Simulation summary

[r2SCAN+U] orthorhombic potassium titanium fluoride (KTiF3) in Pnma: largest altermagnetic splitting = 0.02 eV, mean altermagnetic splitting = 0.003 eV, lead of the best altermagnetic order over the best other = 1.1 meV per magnetic atom
[HSE06] rhombohedral lutetium gallium oxide (LuGaO3) in R-3: calculated band gap = 5.62 eV
[r2SCAN] NaNbF6 in Fm-3m: shear modulus = 11 GPa, Young's modulus = 29 GPa
[r2SCAN+D4] triclinic Br2I3Si2 in P-1: volume = 38.8 Å³/atom
[r2SCAN+U] monoclinic LiO3Sb in C2/m: energy of formation = -1.93 eV/atom
[r2SCAN+D4] rhombohedral C4Cl7N3 in R3m: density = 1.84 g/cm³, energy above competing phases = 80 meV/atom
[r2SCAN] hexagonal nickel platinum silicide (NiPtSi) in P-62m, spin-restricted: energy of formation = -0.56 eV/atom
[r2SCAN] tetragonal AmBNNi in P4/nmm: density = 11.31 g/cm³, energy above competing phases = -43 meV/atom, cohesive energy = 5.43 eV/atom, states at Fermi level = 0.54 per eV per atom